DFT results

Compound & System & Theory & Remark & Result \\
\hline
an O vacancy in amorphous In-Ga-Zn oxide (In:Ga:Zn = 4:2:3) & 168-atom sample no. 1 & r²SCAN + transition-state theory & a learned potential made the glass; not checked against measurements & log10 D (cm²/s) at 400 °C, E$_F$ at the CBM, with trapping in charge state 0 -11.7 \\
heavily antimony-doped 3C-SiC (F-43m, doping concentration 1.8×10²¹ cm⁻³, 3.7% C-site substitution) & periodic dopants in the neutral charge state, lattice vectors of the r2SCAN-relaxed undoped host, spin-orbit effects omitted & r²SCAN & not checked against measurements; the valence band edge is ill-defined & doping shift ΔE$_v$ of the lowest-energy component of the split VB edge -0.335 eV; spectral weight w of the lowest-lying state split from the VB edge 59 %; energy of the second-lowest VBM-derived level in the doped crystal relative to the undoped VBM 0.724 eV; spectral weight of the second-lowest sublevel of the split valence band edge 36 % \\